{"formula": "a-HfO2 with a surface OH coverage of 6.7 per nm²", "case": "reaction MoO2Br2 → MoO2Br* + Br*, 1.19 nm² cell, gas at 10 Pa", "xc": "transition-state theory on ωB97M-V//r²SCAN+rVV10", "remark": "r2SCAN+rVV10 missed its lab check on sticking probabilities; a lower path may exist; one patch of a glass that a learned potential made; other bonds change too; the product can fall back, so it assumes a further step that takes 1 s; the saddle may be that of another motion; with estimated vibrations", "log10 of the site-normalized net reaction rate in s⁻¹ at 150 °C, with competing channels neglected": -2.2, "log10 of the site-normalized net reaction rate in s⁻¹ at 250 °C, with competing channels neglected": -1.7, "log10 of the site-normalized net reaction rate in s⁻¹ at 350 °C, with competing channels neglected": -1.3, "log10 of the site-normalized net reaction rate in s⁻¹ at 450 °C, with competing channels neglected": -1.9}
{"formula": "a-Si3N4 with 4.3 NH2/nm² and 4.3 NH/nm²", "case": "reaction Ru(dmbd)(CO)3 → RuC9H10O3(NH2)* (in which the surface's Si-N bond parts, with what it took from the surface in brackets; Ru(dmbd)(CO)3 = tricarbonyl(2,3-dimethylbutadiene)ruthenium) at a full inhibitor layer of acetylacetone (enol) (bound by Hacac + NH2* → C5H7O2* + NH3; 3.4 per nm²), less one molecule per cell,, 1.16 nm² cell, gas at 10 Pa", "xc": "transition-state theory on rev-vdW-DF2//r²SCAN+rVV10", "remark": "not checked against measurements; its edge-sharing tetrahedra may be unusually reactive; one patch of a glass that a learned potential made; the product can fall back, so it assumes a further step that takes 1 s; the slab has a lower form; with estimated vibrations", "log10 of the site-normalized net reaction rate in s⁻¹ at 150 °C, with competing channels neglected": -24.8, "log10 of the site-normalized net reaction rate in s⁻¹ at 250 °C, with competing channels neglected": -23.1, "log10 of the site-normalized net reaction rate in s⁻¹ at 350 °C, with competing channels neglected": -22.0}
{"formula": "methylated a-SiO2 (SiOCH model) with 2.8 Si-CH3 and 1.4 OH per nm²", "case": "reaction O-H* + MoOCl4 → O-MoCl4(OH)*, 1.45 nm² cell, gas at 10 Pa", "xc": "transition-state theory on ωB97M-V//r²SCAN+rVV10", "remark": "r2SCAN+rVV10 missed its lab check on sticking probabilities; one patch of a glass that a learned potential made; the product can fall back, so it assumes a further step that takes 1 s; the slab may have a lower form; with estimated vibrations", "log10 of the site-normalized net reaction rate in s⁻¹ at 150 °C, with competing channels neglected": -17.1, "log10 of the site-normalized net reaction rate in s⁻¹ at 250 °C, with competing channels neglected": -16.5, "log10 of the site-normalized net reaction rate in s⁻¹ at 350 °C, with competing channels neglected": -16.1, "log10 of the site-normalized net reaction rate in s⁻¹ at 450 °C, with competing channels neglected": -15.8}
{"formula": "Ru(0001) (clean surface)", "case": "reaction Hf(NEtMe)4 → Hf(NEtMe)3* + NEtMe* (Hf(NEtMe)4 = tetrakis(ethylmethylamido)hafnium) at a full inhibitor layer of butanal (bound by butanal → C4H7O* + ½ H2; 3.8 per nm²), 1.57 nm² cell, gas at 10 Pa", "xc": "transition-state theory on r²SCAN+rVV10", "remark": "not checked against measurements; from a constrained structure, not a true saddle; the final products' energy is unknown; the inhibitors move aside, over an unknown barrier; with estimated vibrations", "log10 of the site-normalized net reaction rate in s⁻¹ at 150 °C, with competing channels neglected": -25.4, "log10 of the site-normalized net reaction rate in s⁻¹ at 250 °C, with competing channels neglected": -21.9, "log10 of the site-normalized net reaction rate in s⁻¹ at 350 °C, with competing channels neglected": -19.5}
{"formula": "a-Al2O3 with a surface OH coverage of 7.2 per nm²", "case": "reaction [C4H12NSi]* + Mo(cht)(CO)3 → [C4H12NSi]Mo(cht)(CO)2* + CO (Mo(cht)(CO)3 = tricarbonyl(cycloheptatriene)molybdenum) at a full inhibitor layer of bis(dimethylamino)dimethylsilane (bound by SiMe2(NMe2)2 + H* → SiC4H12N* + C2H7N; 1.8 per nm²), 1.11 nm² cell, gas at 10 Pa", "xc": "transition-state theory on HSE06-D3(BJ)//r²SCAN+rVV10", "remark": "not checked against measurements; a spectator ligand has slipped on or left its metal; an unconfirmed saddle; one patch of a glass that a learned potential made; the slab has a lower form; with estimated vibrations", "log10 of the site-normalized net reaction rate in s⁻¹ at 150 °C, with competing channels neglected": -16.2, "log10 of the site-normalized net reaction rate in s⁻¹ at 250 °C, with competing channels neglected": -13.5, "log10 of the site-normalized net reaction rate in s⁻¹ at 350 °C, with competing channels neglected": -11.7}
{"formula": "bare Mo(110)", "case": "reaction HfCl4 → HfCl3* + Cl* at a full inhibitor layer of acetic acid (bound by AcOH → C2H3O* + O* + ½ H2; 3.9 per nm²), less one molecule per cell,, 1.54 nm² cell, gas at 10 Pa", "xc": "transition-state theory on rev-vdW-DF2//r²SCAN+rVV10", "remark": "not checked against measurements; from a constrained structure, not a true saddle; the product can fall back, so it assumes a further step that takes 1 s; with estimated vibrations", "log10 of the site-normalized net reaction rate in s⁻¹ at 150 °C, with competing channels neglected": 2.6, "log10 of the site-normalized net reaction rate in s⁻¹ at 250 °C, with competing channels neglected": 2.1, "log10 of the site-normalized net reaction rate in s⁻¹ at 350 °C, with competing channels neglected": 1.8}
{"formula": "Cu(111) (clean surface)", "case": "reaction [C4H9S]* + Ta(NMe2)5 → NMe2* + [C4H9S]Ta(NMe2)4 (Ta(NMe2)5 = pentakis(dimethylamido)tantalum) at a full inhibitor layer of butanethiol (bound by BuSH → C4H9S* + ½ H2; 6.1 per nm²), 1.48 nm² cell, gas at 10 Pa", "xc": "transition-state theory on r²SCAN+rVV10", "remark": "not checked against measurements; a surface atom is drawn up, over an unknown barrier; an inhibitor lifts off the surface, over an unknown barrier; from a constrained structure, not a true saddle; includes a rearrangement of the surface; the final products' energy is unknown; the top may be a constrained point on the way into the layer; with estimated vibrations", "log10 of the site-normalized net reaction rate in s⁻¹ at 150 °C, with competing channels neglected": -36.5, "log10 of the site-normalized net reaction rate in s⁻¹ at 250 °C, with competing channels neglected": -29.9, "log10 of the site-normalized net reaction rate in s⁻¹ at 350 °C, with competing channels neglected": -25.3}
{"formula": "W(110) (clean surface)", "case": "reaction Hf(MeCp)2Me(OMe) → C14H19HfO* + H* (by C-H scission; Hf(MeCp)2Me(OMe) = methoxo(methyl)bis(methylcyclopentadienyl)hafnium) at a full inhibitor layer of pyridine (bound by pyridine → C5H4N* + ½ H2; 4.7 per nm²), less one molecule per cell,, 1.48 nm² cell, gas at 10 Pa", "xc": "transition-state theory on optB88-vdW//r²SCAN+rVV10", "remark": "not checked against measurements; a product has no bond to the surface, and might desorb; assumes that the H is carried off; the reference layer relaxed to a lower form; with estimated vibrations", "log10 of the site-normalized net reaction rate in s⁻¹ at 150 °C, with competing channels neglected": -9.7, "log10 of the site-normalized net reaction rate in s⁻¹ at 250 °C, with competing channels neglected": -8.7, "log10 of the site-normalized net reaction rate in s⁻¹ at 350 °C, with competing channels neglected": -7.9}
{"formula": "Co(0001) (clean surface)", "case": "reaction HfCl4 → HfCl3* + Cl* at a full inhibitor layer of butanethiol (bound by BuSH → C4H9S* + ½ H2; 6.1 per nm²), less one molecule per cell,, 1.47 nm² cell, gas at 10 Pa", "xc": "transition-state theory on rev-vdW-DF2//r²SCAN+rVV10", "remark": "not checked against measurements; from a constrained structure, not a true saddle; the product can fall back, so it assumes a further step that takes 1 s; the top may be a constrained point on the way into the layer; with estimated vibrations", "log10 of the site-normalized net reaction rate in s⁻¹ at 150 °C, with competing channels neglected": -11.1, "log10 of the site-normalized net reaction rate in s⁻¹ at 250 °C, with competing channels neglected": -11.1, "log10 of the site-normalized net reaction rate in s⁻¹ at 350 °C, with competing channels neglected": -11.3}
{"formula": "clean TiN(100)", "case": "reaction [C5H4N]* + MoO2Cl2 → Cl* + [C5H4N]MoO2Cl* at a full inhibitor layer of pyridine (bound by pyridine → C5H4N* + ½ H2; 4.5 per nm²), less one molecule per cell,, 1.78 nm² cell, gas at 10 Pa", "xc": "transition-state theory on optB88-vdW//r²SCAN+rVV10", "remark": "not checked against measurements; from a constrained structure, not a true saddle; in the adsorbed product the ligand only bridges to the surface; the adsorbed precursor is ionized, so this holds only at about one per cell; the product can fall back, so it assumes a further step that takes 1 s; the top may be a constrained point on the way into the layer; with estimated vibrations", "log10 of the site-normalized net reaction rate in s⁻¹ at 250 °C, with competing channels neglected": -6.9, "log10 of the site-normalized net reaction rate in s⁻¹ at 400 °C, with competing channels neglected": -8.5, "log10 of the site-normalized net reaction rate in s⁻¹ at 550 °C, with competing channels neglected": -9.5}
{"formula": "AlN(0001) fully covered by NH2 and NH3 in a 3:1 ratio, one per top Al site", "case": "reaction N-H* + Ru(EtCp)(dmpd) → N-Ru(EtCp)* + Hdmpd (Ru(EtCp)(dmpd) = (2,4-dimethylpentadienyl)(ethylcyclopentadienyl)ruthenium), 1.00 nm² cell, gas at 10 Pa", "xc": "transition-state theory on HSE06-D3(BJ)//r²SCAN+rVV10", "remark": "r2SCAN+rVV10 missed its lab check on sticking probabilities; a higher saddle may lie on the way; crowded by its periodic images; the polar slab has an unscreened field", "log10 of the site-normalized net reaction rate in s⁻¹ at 150 °C, with competing channels neglected": -27.6, "log10 of the site-normalized net reaction rate in s⁻¹ at 250 °C, with competing channels neglected": -22.5, "log10 of the site-normalized net reaction rate in s⁻¹ at 350 °C, with competing channels neglected": -19.1, "log10 of the site-normalized net reaction rate in s⁻¹ at 450 °C, with competing channels neglected": -16.6}